Simulation summary

formula; symmetry; case; method; remark; work function [eV]
AlPt₂Mn(110) surface; P4/mmm, #123; 4.0 Å slab; LDA; not the ground state; 4.91
Ga₂Zr₂La(100) surface; I4/mmm, #139; 6.4 Å slab; r²SCAN+SOC; -; 3.34